(11-23)-oriented rhombohedral Cu3GaMn2 surface (No. 166) | r²SCAN | surface energy 1.72 J/m²
Ra2Ba3Pb2Te4 (R-3m) | optB86b-vdW | net moment 0.00 μB per atom